## CoSi2-on-CoSi2(110) thermal ALD (Co/Si-terminated surface) with Co(iPr-dad)2 in the first half-cycle and SiH3CH3 in the second, doses: 10 Pa for 2 s then 100 Pa for 10 s, with 5 s purges, iPr-dad: 1,4-diisopropyl-1,4-diazabutadiene
a mean-field microkinetic model on r2SCAN+rVV10//rev-vdW-DF2 (worse than guessing on published processes) results
remark: this model missed its lab check; the model has no sink for the precursor's carbon, so any that stays limits growth; no growth of CoSi2, with solid C favoured; that may be false, as this functional puts deposition too far uphill
net Co deposition per ALD cycle at 200 °C: 0.00 atoms/nm²
net Si deposition per ALD cycle at 200 °C: 0.00 atoms/nm²
net Co deposition per ALD cycle at 300 °C: 0.00 atoms/nm²
net Si deposition per ALD cycle at 300 °C: 0.00 atoms/nm²
net Co deposition per ALD cycle at 400 °C: 0.00 atoms/nm²
net Si deposition per ALD cycle at 400 °C: 0.00 atoms/nm²

## Co2(CO)8/(CH3)3CNH2 thermal ALD process for Co on Co(0001), doses: 10 Pa for 2 s then 100 Pa for 10 s, with 5 s purges
a mean-field microkinetic model on RPBE//rev-vdW-DF2 (worse than guessing on published processes) results
remark: this model missed its lab check; the model has no sink for the precursor's carbon, so any that stays limits growth; saturation is unsure, as dense layers rebuild the surface; unlimited, CVD-like growth from an endless supply of gas
net Co deposition per ALD cycle at 100 °C: 2300 atoms/nm²
net Co deposition per ALD cycle at 400 °C: 140000 atoms/nm²